Calculated properties

- interstitial H in a TaN(001)/a-SiO$_2$/TaN(001) stack with an excess of 4.0 O per nm², within the electrode, d = 3.2 Å from interface 1, 8.0×10¹³ cm^-2: HSE06 (remark: one site in one model; not checked against measurements) E^f at E$_F$ of the metal electrode, vs. H$_2$ molecules 1.48 eV